At the PBE level, RbCaBr3 (Pnma) shows a theoretical band gap of 4.55 eV.
According to HSE06, Be2BO2(BO3) (Ima2) has a theoretical band gap of 7.05 eV.
At the PBE level, Heusler CuAuZn2 (Fm-3m) shows a theoretical band gap of 0.00 eV.
At the HSE06 level, BaAl2Se2S2 (Cccm) shows a theoretical band gap of 4.28 eV.
At the HSE06 level, RbHgF4 (Cmmm) shows a theoretical band gap of 2.21 eV.
According to HSE06, OsTeS (P213) has a theoretical band gap of 0.71 eV.
According to HSE06, CsAuBr2Cl (I4/mmm) has a theoretical band gap of 0.76 eV.
According to HSE06, CsPbBiBr6 (P312) has a theoretical band gap of 3.83 eV.
According to r2SCAN, Ho6Ir2Cd (P-6) (remark: 4f levels left out) has a theoretical band gap of 0.00 eV.
According to DD-r2SCANH with spin-orbit coupling, double perovskite Ba2YBiO6 (Fm-3m) has a theoretical band gap of 4.94 eV.
According to HSE06, NaLiTe (F-43m) has a theoretical band gap of 3.07 eV.
Measurements on CuGaSe2 (I-42d) find a band gap of 1.68 eV (bulk). According to r2SCANh, chalcopyrite CuGaSe2 (I-42d) has a theoretical band gap of 1.27 eV.
According to HSE06, NaHP2O6 (Cc) has a theoretical band gap of 7.27 eV.
At the r2SCANh level, ordered LiI0.25Cl0.75 (I-42m) shows a theoretical band gap of 5.94 eV.
According to HSE06+D3, MgThN2 (R-3m) has a theoretical band gap of 2.24 eV.
At the r2SCAN0 level, cubic BaCl2 (Fm-3m) shows a theoretical band gap of 7.87 eV.
Experimentally, LiI (NaCl structure, Fm-3m) has a band gap of 6.1 eV. At the HSE06 level, LiI (R-3) shows a theoretical band gap of 5.58 eV.
According to DD-RSH-CAM, NaMgH3 (Pnma) has a theoretical band gap of 6.00 eV.
At the r2SCAN level, PbGeO4 (I41/a) shows a theoretical band gap of 0.25 eV.
At the r2SCAN level, Y2ZrBe4S (R-3m) shows a theoretical band gap of 0.00 eV.
At the HSE06 level, Cs3ZnCl5 (I4/mcm) shows a theoretical band gap of 5.79 eV.
At the r2SCAN+U level, KCeF4 (I41/amd) shows a theoretical band gap of 1.93 eV.
At the HSE06 level, Li3As (P63/mmc) shows a theoretical band gap of 1.18 eV.
At the r2SCAN+U level, Fe3SbAs2O12 (P2/c) shows a theoretical band gap of 2.06 eV.